DFT results

Ta_Mo + H adatom pair in a suspended 2H-MoTe₂ monolayer by DFT-HSE06 (remark: the same atoms are lower as another defect; such sites, shapes and spins missed their lab check) -> d_min(Ta–H) in charge state 0 1.83 angstrom, atomic charge of Ta by Bader partitioning, total charge 0 1.30 e, d_min(H–Ta) in charge state 0 1.83 angstrom, atomic charge of H by Bader partitioning, total charge 0 -0.25 e, d_min(Ta–H) in charge state -1 1.86 angstrom, atomic charge of Ta by Bader partitioning, total charge -1 1.31 e